Computed values

Q: What does r2SCAN+rVV10 give for an F atom (in FS; bonded to S) of reacted SF6 (split into FS (on Ta) and 5 × F (on Ta)) on Ta(110) (clean surface) (coverage 0.81 per nm²) (remark: other products may be lower)?
A: The bond distance R(F–S) is 1.71 Å and the z coordinate relative to the highest non-hydrogen atom of the slab without adsorbate is 3.2 Å.